Simulation summary

hexagonal Mg-Cu-Al compound MgCu2Al (P63/mmc) was studied in r2SCAN, where its reflectivity for light of wavelength 450 nm equals 60 %, its reflectivity for light of wavelength 550 nm equals 71 %, its reflectivity for light of wavelength 633 nm equals 63 % and its reflectivity for light of wavelength 650 nm equals 61 %.
tetragonal Y-Pd-Ag compound Y3Pd2Ag (P4/mmm) was studied in r2SCAN, where its reflectivity for light of wavelength 450 nm equals 32 %, its reflectivity for light of wavelength 550 nm equals 44 %, its reflectivity for light of wavelength 633 nm equals 60 % and its reflectivity for light of wavelength 650 nm equals 61 %.